Calculated properties

Within rev-vdW-DF2, the H-transfer step from adsorbed Ru(CH₃) to the Ru(0001) surface, Ru(CH₃)* → Ru(CH₂)* + H* is found to have a C-H bond length in the transition state (breaking bond) of 1.55 angstrom, an absolute value of the transition-state imaginary frequency, frozen slab of 894 cm-1, a net Bader charge on the adsorbate in the activated complex of -0.18 e and a zero-point energy correction to the forward activation energy of -0.12 eV.